Simulation summary

1. MgMnF5 (P-1): r2SCAN+U volume 12 Å3/atom
2. ScMo5 (Cmmm): DFT (r2SCAN) volume 16 Å3/atom